Simulation summary

chalcopyrite AlInAs₂ in No. 122 | r²SCAN+rVV10 | magnetic moment: 0.0 μB per atom